Compound  Symmetry  Theory  Remark  Formation energy from the elements [eV atom⁻¹]
Ru4GeSi3  #146  GGA-PBE  doubtful: it includes the strain energy of another functional's geometry  -0.45
Zn3Pt2  #194  PET-OMat-S (machine-learned potential)  -  -0.31
Pt4S2SeTe5  #156  SevenNet-0 (machine-learned potential)  doubtful: it includes the strain energy of another functional's geometry  -0.26
AlCu2BC2  #187  GGA-PBEsol  -  0.82